Relaxed structures from a DFT study of a Ga vacancy near the interface of SiO2 on the polar faces of Al0.25Ga0.75N

They can include metastable forms and reference structures, such as a clean host or a free molecule. Learned potentials proposed many of the starting structures, and made any amorphous part.

A periodic cell (Al40Ga117H12N150O146Si66, net moment 3 μB), relaxed in HSE06:
531
Lattice="11.0371 11.4701 0 -11.9201 11.4701 0 0.8757 -0.6175 24.9292" pbc="T T T"
N -2.982 7.176 0.495
N -9.174 8.835 0.454
N 2.303 8.835 0.457
N -3.423 18.647 0.49
N -6.853 11.06 0.601
N 4.626 11.061 0.597
N -2.073 4.155 0.694
N 3.296 5.713 0.728
N 0.164 6.442 0.718
N -6.055 7.931 0.699
N 5.425 7.931 0.696
N -2.514 15.625 0.691
N 2.856 17.183 0.728
N -0.276 17.913 0.713
N -5.678 16.36 0.752
N 5.8 16.361 0.755
N -1.16 21.032 0.848
N -1.103 1.134 0.936
N 1.037 3.392 0.86
N -0.72 9.561 0.855
N -3.693 10.319 0.858
N 7.786 10.32 0.853
N -10.034 11.883 0.876
N 1.444 11.881 0.88
N -1.546 12.602 0.94
N -4.694 13.371 0.878
N 6.785 13.373 0.878
N 0.597 14.86 0.858
N -7.784 14.161 0.961
N 3.695 14.161 0.964
Ga -1.183 7.71 1.24
Ga -7.384 9.298 1.226
Ga 4.096 9.298 1.221
Ga -1.621 19.181 1.235
Ga -0.322 4.696 1.348
Ga -3.448 5.406 1.256
Ga 1.924 7.03 1.275
Ga -4.257 8.509 1.314
Ga 7.223 8.51 1.309
Al -10.421 10.062 1.286
Al 1.056 10.062 1.289
Ga -8.172 12.315 1.323
Ga 3.307 12.315 1.323
Ga -0.761 16.166 1.343
Ga -3.888 16.877 1.252
Ga 1.483 18.501 1.274
Ga -2.464 2.391 1.414
Ga 2.791 3.97 1.434
Al 5.021 6.17 1.378
Al -1.989 10.853 1.444
Al 9.492 10.854 1.435
Ga -5.125 11.552 1.361
Ga 6.353 11.554 1.355
Ga -2.906 13.861 1.412
Ga 2.349 15.441 1.434
Al 4.579 17.641 1.384
Al 0.596 1.652 1.464
Al 0.154 13.123 1.466
Ga -6.009 14.638 1.506
Ga 5.47 14.639 1.509
N -3.441 5.451 3.244
N -1.203 7.72 3.217
N -7.37 9.228 3.226
N 4.108 9.228 3.222
N 1.106 9.982 3.207
N -3.882 16.921 3.242
N -1.642 19.191 3.21
N 0.666 21.453 3.201
N 0.631 1.645 3.326
N -0.307 4.691 3.291
N 5.007 6.218 3.277
N 1.975 7.013 3.262
N -4.317 8.484 3.261
N 7.163 8.485 3.258
N -2.032 10.794 3.316
N 9.449 10.798 3.305
N -5.144 11.559 3.309
N 6.334 11.561 3.304
N -8.19 12.325 3.293
N 3.289 12.324 3.294
N 0.189 13.114 3.328
N -0.746 16.161 3.284
N 4.567 17.689 3.283
N 1.534 18.484 3.257
N 2.811 3.999 3.367
N -2.944 13.874 3.354
N 8.536 13.877 3.355
N -6.009 14.675 3.417
N 5.471 14.676 3.419
N 2.37 15.468 3.366
Ga 1.032 3.437 3.948
Ga -2.085 4.211 3.927
Al 3.264 5.75 3.912
Ga 0.166 6.482 3.876
Ga -2.964 7.222 3.896
Al -6.054 7.989 3.867
Al 5.424 7.988 3.858
Al 2.387 8.759 3.885
Ga -0.694 9.5 3.863
Ga -3.817 10.274 3.917
Ga 7.667 10.28 3.905
Ga -6.903 11.02 3.922
Ga 4.578 11.019 3.921
Ga -9.968 11.796 3.878
Ga 1.512 11.798 3.878
Ga -1.592 12.594 3.929
Ga 9.887 12.593 3.928
Ga -7.796 14.125 3.95
Ga 3.684 14.126 3.949
Ga 0.591 14.909 3.948
Ga -2.521 15.679 3.918
Al -5.6 16.447 3.914
Al 5.881 16.447 3.922
Al 2.822 17.222 3.913
Ga -0.273 17.953 3.879
Ga -3.398 18.694 3.888
Al 1.944 20.228 3.888
Ga -1.134 20.972 3.86
Ga -4.707 13.344 3.971
Ga 6.772 13.344 3.971
N 3.236 5.757 5.817
N -2.953 7.248 5.848
N -6.06 8.028 5.777
N 5.413 8.023 5.768
N 2.407 8.739 5.813
N -0.701 9.512 5.811
N -9.979 11.812 5.822
N 1.502 11.81 5.824
N -5.597 16.447 5.809
N 5.888 16.445 5.816
N 2.795 17.227 5.814
N -0.249 17.917 5.84
N -3.39 18.72 5.846
N 1.963 20.208 5.814
N -1.143 20.991 5.795
N 0.998 3.446 5.878
N -2.035 4.217 5.872
N 0.188 6.453 5.851
N -3.853 10.31 5.874
N 7.631 10.316 5.86
N -6.878 11.009 5.886
N 4.604 11.005 5.888
N -1.597 12.583 5.864
N 9.881 12.586 5.862
N -4.725 13.313 5.907
N 6.754 13.31 5.905
N -7.803 14.121 5.889
N 3.678 14.118 5.887
N 0.558 14.913 5.878
N -2.469 15.684 5.863
Al 1.928 6.983 6.419
Ga 7.187 8.508 6.447
Al -7.336 9.254 6.448
Al 4.147 9.252 6.448
Ga 1.058 10.033 6.449
Ga -2.045 10.781 6.443
Ga 9.44 10.78 6.441
Al -0.729 16.173 6.449
Al 1.483 18.45 6.432
Ga 0.62 1.622 6.467
Ga 2.782 3.958 6.453
Al -0.293 4.697 6.45
Ga -3.397 5.465 6.514
Ga 5.014 6.249 6.496
Ga -1.174 7.744 6.455
Ga -4.303 8.508 6.493
Al -5.153 11.559 6.482
Al 6.332 11.556 6.482
Ga -8.221 12.31 6.476
Ga 3.263 12.31 6.476
Ga 0.18 13.094 6.468
Ga -2.932 13.87 6.452
Ga 8.545 13.868 6.454
Ga -6.021 14.661 6.484
Ga 5.46 14.659 6.484
Ga 2.344 15.43 6.451
Ga -3.829 16.946 6.474
Ga 4.573 17.72 6.497
Ga -1.606 19.223 6.496
Ga 0.61 21.502 6.457
N -0.293 4.668 8.335
N 1.927 6.962 8.325
N -0.725 16.135 8.335
N 1.511 18.419 8.336
N 0.654 1.583 8.411
N 2.809 3.918 8.39
N -1.201 7.77 8.402
N 6.948 8.644 8.379
N -7.294 9.232 8.36
N 4.169 9.23 8.368
N -10.398 10.112 8.417
N 1.063 10.095 8.416
N -2.038 10.763 8.379
N 9.448 10.776 8.38
N -5.157 11.579 8.378
N 6.324 11.586 8.381
N -8.244 12.356 8.431
N 3.237 12.351 8.433
N 0.214 13.047 8.412
N -2.935 13.84 8.373
N 8.542 13.857 8.373
N -6.062 14.689 8.443
N 5.429 14.701 8.439
N 2.378 15.384 8.385
N -3.956 16.67 8.389
N -1.541 19.276 8.37
N -3.437 5.445 8.466
N -6.404 6.246 8.489
N 5.048 6.242 8.505
N -4.341 8.483 8.458
Ga 0.113 6.462 8.934
Ga 2.369 8.762 8.912
Al -7.811 14.139 8.937
Al 3.682 14.145 8.933
Ga -0.355 17.954 8.933
Ga 1.937 20.233 8.896
Ga 1.03 3.39 9.032
Ga -2.06 4.166 9.012
Ga 3.259 5.679 9.029
Ga -3.819 10.282 8.994
Ga 7.691 10.312 9.011
Ga -6.916 11.038 9.016
Ga 4.569 11.04 9.023
Al -9.962 11.841 9.036
Al 1.518 11.84 9.037
Ga -1.6 12.562 8.965
Ga 9.876 12.574 8.965
Ga -4.708 13.378 9.018
Ga 6.772 13.388 9.016
Ga 0.602 14.863 9.028
Ga -2.46 15.611 9.022
Ga 2.85 17.15 9.016
Ga -2.965 7.24 9.099
Al -6.054 8.007 9.143
Ga -0.704 9.535 9.067
Al 5.885 16.423 9.131
Ga -1.147 20.977 9.057
Al 5.366 7.985 9.187
Al -5.66 16.406 9.168
N 2.355 8.688 10.849
N -7.836 14.192 10.775
N 3.649 14.193 10.77
N 1.925 20.163 10.837
N -2.043 4.105 10.923
N 0.153 6.486 10.857
N -3.783 10.291 10.912
N 7.698 10.289 10.925
N -1.615 12.581 10.868
N 9.858 12.584 10.869
N -2.48 15.568 10.925
N -0.27 17.949 10.865
N 0.99 3.308 10.978
N 3.2 5.723 11.017
N -2.943 7.242 11.039
N -6.945 11.022 11.007
N 4.535 11.019 11.015
N -9.93 11.86 10.991
N 1.553 11.855 10.989
N -4.663 13.384 10.97
N 6.816 13.388 10.964
N 0.554 14.777 10.975
N 2.777 17.187 11.001
N -6.132 8.077 11.137
N -0.654 9.576 11.066
N -5.621 16.393 11.109
N 5.878 16.402 11.094
Al 1.453 18.421 11.125
N -1.085 21.052 11.073
Al 1.871 6.953 11.171
N 5.332 8.073 11.156
N -3.368 18.702 11.373
Al 0.547 1.537 11.549
Ga -0.282 4.672 11.518
Ga -10.298 10.049 11.545
Ga -2.046 10.829 11.533
Ga 9.445 10.828 11.536
Ga -5.125 11.579 11.511
Ga 6.354 11.593 11.518
Ga -8.126 12.46 11.477
Ga 3.361 12.468 11.48
Al 0.11 13.008 11.546
Al -2.891 13.828 11.546
Al 8.584 13.839 11.543
Ga -0.714 16.144 11.516
Ga 2.744 3.886 11.647
Al -7.534 9.331 11.648
Ga 1.167 10.051 11.55
Ga -6.106 14.534 11.584
Ga 5.381 14.554 11.57
Ga 2.312 15.364 11.638
Ga -3.315 5.406 11.657
Ga -1.149 7.736 11.731
Ga -4.26 8.541 11.675
Ga 7.184 8.576 11.714
Al 3.93 9.339 11.665
Ga -3.773 16.812 11.682
Ga -1.507 19.221 11.749
Ga 4.961 6.21 11.818
Ga 4.534 17.686 11.794
O -6.846 13.465 13.039
O 4.636 13.472 13.028
O -8.774 9.723 13.103
O 2.696 9.713 13.114
O 0.233 0.946 13.163
H 2.805 3.785 13.17
H -0.934 7.851 13.249
O -0.198 12.406 13.16
O -2.588 13.601 13.235
O 8.879 13.61 13.234
H 2.358 15.255 13.162
O -0.096 5.149 13.253
O -4.977 11.406 13.281
O 6.503 11.443 13.289
O -0.584 16.599 13.256
H -1.259 19.345 13.271
O -2.781 5.259 13.372
O -3.952 8.922 13.442
O -3.277 16.615 13.405
O 7.472 8.951 13.481
O 4.975 6.057 13.641
O 4.527 17.519 13.623
O -2.392 11.039 13.716
O 9.078 11.049 13.732
Si -1.611 12.545 13.942
Si 9.858 12.557 13.944
Si -3.978 10.413 14.027
Si 7.488 10.448 14.05
Si -1.396 5.24 14.186
Si -1.876 16.669 14.195
Si 4.759 13.754 14.638
O 3.276 7.696 14.678
Si -8.469 9.273 14.683
Si 3.009 9.276 14.698
Si -6.722 13.74 14.65
O 2.831 19.164 14.656
O -5.554 14.882 14.798
O 5.936 14.89 14.781
O -7.087 10.041 14.931
O 4.388 10.056 14.931
Si 4.138 6.352 14.985
Si 3.694 17.823 14.966
O 3.284 14.192 15.134
O -1.885 18.011 15.139
O -1.312 4.005 15.218
O 2.998 5.218 15.241
O -1.389 6.55 15.174
O -8.196 14.175 15.153
O 2.55 16.696 15.242
O -1.755 15.466 15.256
O -0.846 1.462 15.477
O -4.551 10.48 15.55
O -1.278 12.917 15.476
O 6.915 10.52 15.57
O -6.312 12.481 15.559
O 5.15 12.501 15.564
O 1.156 3.231 15.692
O 0.717 14.694 15.695
Si 2.687 3.742 15.827
O -9.601 9.549 15.808
O 1.877 9.554 15.819
Si 2.246 15.216 15.823
O -3.727 5.583 15.897
Si -6.096 10.915 15.858
Si 5.365 10.937 15.868
O -4.195 17.05 15.913
Si -0.41 2.951 16.006
Si -0.844 14.402 16.019
Si -4.809 15.531 16.09
Si 6.681 15.541 16.073
O -6.433 6.561 16.333
Si -2.533 6.66 16.291
Si -2.998 18.129 16.286
O 5.043 6.555 16.352
O -2.84 8.256 16.532
O 8.627 8.257 16.528
O -1.004 21.106 16.647
O -0.563 9.65 16.657
O -3.782 14.474 16.749
O 7.699 14.477 16.737
Si 0.965 9.393 17.167
O -5.994 15.72 17.181
O 5.492 15.731 17.16
Si 0.526 20.856 17.156
O 2.974 3.79 17.394
Si -2.009 9.384 17.361
Si 9.47 9.38 17.355
O -6.562 10.571 17.357
O 4.887 10.584 17.36
O 2.54 15.252 17.389
O -0.857 3.048 17.571
O -2.874 10.731 17.643
O 8.616 10.732 17.635
O -1.292 14.489 17.584
Si 5.588 5.748 17.685
O -2.016 6.167 17.744
Si 5.147 17.227 17.668
O -2.462 17.637 17.733
O 1.079 7.937 17.917
O 0.641 19.403 17.91
Si -2.41 2.959 18.074
Si -2.848 14.422 18.082
O -10.048 10.533 18.225
O 1.431 10.537 18.237
O -4.561 6.272 18.494
O 6.918 6.264 18.507
O 4.385 5.627 18.746
Si 2.688 16.074 18.747
O 3.944 17.1 18.729
Si 3.125 4.604 18.757
Si -3.052 5.769 18.924
O -1.601 8.907 18.857
Si -6.541 11.008 18.911
Si 4.935 11.012 18.916
O -3.049 13.049 18.884
O 8.435 13.051 18.869
Si -3.487 17.238 18.923
O -2.045 20.372 18.851
O 1.823 5.538 18.978
Si -3.449 11.498 18.974
Si 8.035 11.5 18.961
O 1.382 17.003 18.967
O -2.898 4.157 19.065
O -7.427 12.356 19.111
O 4.055 12.361 19.129
O -3.325 15.627 19.069
O -5.018 11.389 19.198
O 6.464 11.388 19.178
Si 1.381 7.063 19.278
Si 0.944 18.529 19.27
O 3.382 3.42 19.811
O -7.032 9.725 19.791
O 4.451 9.727 19.797
Si -10.234 11.085 19.751
Si 1.246 11.092 19.763
O 2.946 14.897 19.81
O 2.11 1.159 19.965
O 2.608 7.805 20.016
O 1.666 12.638 19.971
O 2.174 19.265 20.009
Si -8.332 13.314 20.075
Si 3.145 13.322 20.084
Si -1.52 9.836 20.191
Si 9.957 9.835 20.182
O -0.283 10.863 20.186
O 11.192 10.864 20.17
O -2.572 6.487 20.283
O 0.097 6.889 20.271
O -2.811 10.781 20.279
O 8.665 10.781 20.269
O -3.005 17.96 20.279
O -0.339 18.359 20.268
Si -8.21 9.092 20.713
Si 3.27 9.099 20.719
O -9.343 10.24 20.797
O 2.145 10.254 20.806
Si -1.295 7.12 21.055
Si -1.73 18.593 21.051
O -1.434 8.712 21.326
O -1.87 20.185 21.32
O -7.571 13.354 21.495
O 3.898 13.364 21.508
O -6.124 11.217 22.106
O 5.353 11.223 22.104
O -7.838 8.652 22.237
O 3.64 8.655 22.243
O -1.386 6.46 22.563
Si -6.67 12.631 22.599
Si 4.805 12.636 22.603
O -1.824 17.933 22.56
O 5.363 4.205 23.234
O -5.33 8.637 23.18
O 6.148 8.639 23.177
O 4.923 15.677 23.233
O 0.002 4.29 23.298
O 1.566 7.312 23.262
O -0.439 15.76 23.295
O 1.126 18.782 23.259
O -1.261 1.924 23.388
O -2.693 4.104 23.398
O 2.766 4.705 23.353
O -4.077 6.258 23.41
O 7.404 6.26 23.405
O -5.482 13.417 23.375
O -1.702 13.392 23.389
O 5.994 13.419 23.381
O -3.134 15.571 23.394
O 2.326 16.174 23.353
O 1.556 0.872 23.518
Ga -5.452 10.375 23.541
Ga 6.026 10.377 23.536
O 1.114 12.341 23.521
O 4.683 6.615 23.557
O -2.743 8.331 23.582
O 8.736 8.333 23.575
Si 2.71 8.377 23.561
O -1.137 10.347 23.645
O 10.341 10.35 23.641
O -3.708 10.906 23.592
O 7.769 10.907 23.588
O 4.24 18.087 23.559
Si 2.271 19.847 23.558
Ga 1.204 5.571 23.693
Si -2.521 6.745 23.685
O -9.45 9.864 23.683
O 2.024 9.862 23.688
O -7.788 12.132 23.74
O 3.691 12.128 23.745
Ga -4.896 15.188 23.73
Ga 6.582 15.192 23.734
Ga 0.764 17.041 23.69
Si -2.961 18.218 23.68
Si -1.263 3.466 23.807
Si 6.156 7.237 23.85
Si -1.704 14.934 23.804
Ga -0.19 0.594 23.886
Si 4.214 5.08 23.856
Si -5.324 7.237 23.854
Ga -0.633 12.061 23.89
Si 3.773 16.55 23.857
Si -2.608 9.854 24.02
Si 8.87 9.856 24.015
Si -9.192 11.415 24.048
Si 2.286 11.413 24.052
H 1.942 2.755 24.766
H 0.101 9.044 24.765
H -3.855 12.722 24.784
H 7.624 12.727 24.784
H 1.502 14.221 24.764
H -0.336 20.513 24.758
H -6.817 13.579 24.878
H 4.666 13.578 24.881
